We ran transition-state theory on HSE06-D3(BJ)//r²SCAN+rVV10 on the reaction Cl* + Hf(NEtMe)4 → NEtMe* + HfCl(NEtMe)3 (Hf(NEtMe)4 = tetrakis(ethylmethylamido)hafnium) on Cl-covered α-cristobalite SiO₂(101) (Cl coverage 4.9 nm⁻²) (at a gas pressure of 10 Pa, in a 1.63 nm² simulation cell) (remark: r2SCAN+rVV10 missed its lab check on sticking probabilities; a lower path may exist) and found that its Arrhenius activation energy for reaction from the adsorbed state (250 °C) is 1.03 eV, its log10 of the rate constant from the adsorbed state in s⁻¹ at 250 °C is 1.0, its common logarithm of the rate coefficient for the reverse process (per second) at 250 °C is 8.1 and its log10 of the reaction probability per surface collision at 250 °C is -11.5.